DFT results

Calculations on the N_O defect in Pd2OCl2 (I4_1/amd) (12.5% N doping) with DFT (r2SCAN) (remark: doubtful: the moment doesn't fit the electron count, so bands are partly filled on this k-mesh) yield a net spin moment of the cell of 0.864 μB and a largest spin moment on one atom of 0.099 μB. With DFT (PBEsol), we obtain for zinc-site vanadium (site 2 of 2) in Cd2ZnTe3 (P1) (1 out of 4) (remark: doubtful: the moment doesn't fit the electron count, so bands are partly filled on this k-mesh) a net spin moment of the cell of 2.894 μB and a largest spin moment on one atom of 2.457 μB. With DFT (r2SCAN), we obtain for a neutral In vacancy (site 6 of 6) in In2NAs (P1) (24-atom cell) (remark: doubtful: the moment doesn't fit the electron count, so bands are partly filled on this k-mesh) a net spin moment of the cell of 2.333 μB and a largest spin moment on one atom of 0.644 μB. With DFT (PBEsol), we obtain for Ta substituting for In in zinc-blende InSb (F-43m) (1 in 16) (remark: doubtful: the moment doesn't fit the electron count, so bands are partly filled on this k-mesh) a net spin moment of the cell of 1.75 μB and a largest spin moment on one atom of 0.937 μB. Calculations on O substituting for F (3-fold site) in Na2ThF6 (P321) (1 in 18) with rMS-RPBEl yield a net spin moment of the cell of 1.001 μB and a largest spin moment on one atom of 0.734 μB. Calculations on the Ru_Ta defect (6-fold site) in LiSrHTa2O7 (Ama2) (25% Ru doping) with DFT (LDA) (remark: doubtful: the moment doesn't fit the electron count, so bands are partly filled on this k-mesh) yield a net spin moment of the cell of 2.374 μB and a largest spin moment on one atom of 1.447 μB. Calculations on the Zn_W defect in WO3 (P-42_1m) (1 out of 8) with DFT (r2SCAN) yield a net spin moment of the cell of 2.008 μB and a largest spin moment on one atom of 1.181 μB. Calculations on the Ir_In defect in beta-InSe (1 out of 16) with rVV10 (remark: doubtful) yield a net spin moment of the cell of 0.105 μB and a largest spin moment on one atom of 0.054 μB. With DFT (LDA), we obtain for Bi substituting for Se in GeSe2 (I-42d) (1 in 32) a net spin moment of the cell of 1 μB and a largest spin moment on one atom of 0.244 μB. With DFT (r2SCAN), we obtain for the Al_Zn defect in La2ZnVO6 (R-3) (1 out of 4) a net spin moment of the cell of 5 μB and a largest spin moment on one atom of 1.082 μB. Calculations on the neutral Ga_P defect (site 4 of 4) in Ga7AlP4As4 (R3m) (periodic cell with 48 atoms) with DFT (LDA) (remark: doubtful: the moment doesn't fit the electron count, so bands are partly filled on this k-mesh) yield a net spin moment of the cell of 0.869 μB and a largest spin moment on one atom of 0.091 μB. Calculations on the neutral V_As defect (next to 3 Al and 1 Ga) in GaAl3As3Sb (P3m1) (periodic cell with 32 atoms) with r2SCAN+D4 (remark: doubtful: the moment doesn't fit the electron count, so bands are partly filled on this k-mesh) yield a net spin moment of the cell of 0.889 μB and a largest spin moment on one atom of 0.095 μB.